Computed values

Q: What does MS2 give for Ga5N2SbAs2 (P1) (remark: doubtful: it includes the strain energy of another functional's geometry)?
A: The mixing enthalpy with respect to C2 Ga5N2As3 and C2 Ga5N2Sb3 is 15.32 meV/atom.